DFT results

According to r2SCAN ΔSCF on r2SCAN+rVV10 geometries, a surface Si atom (bonded to 4 Ni and Si, and to C of the adsorbate; 0.1 Å above the adsorbate-free surface's top heavy atom) beside intact adsorbed Pt(MeCp)Me3 on bare NiSi(010), in the setting Pnma, whose b is the shortest axis (coverage 0.89 per nm²) (remark: its lab check passed, but had no case like this; the thin slab distorts; the surface is metastable, as it has a lower form; partly dissociated, with a bond stretched by over 18%; at best metastable, as a reacted form is lower) has a Si 2p3/2 binding energy (referenced to the Fermi level, calibrated to one measured line) of 99.45 eV, a ΔBE(Si 2p3/2) vs. the substrate peak of -0.11 eV, an initial-state component of the Si 2p3/2 binding energy shift with respect to the substrate line of -0.16 eV and a Si 2p3/2 final-state shift vs. the substrate line of 0.05 eV.